Formula	Symmetry	System	Method	Result
Cs1 Mg4 P3	P4/mmm	in the unit cell of CsMg₄As₃	DFT-HSE06	calculated band gap 2.10 eV
Cu2 Ni3 Y1	P6/mmm	biaxial ε_∥ = +1.5%, (0001) plane	DFT-PBEsol	density of states within about 0.2 eV of the Fermi level 0.718 states/eV per atom; energy relative to the unstrained cell 5.112 meV/atom; mean in-plane stress, positive in tension 3.967 GPa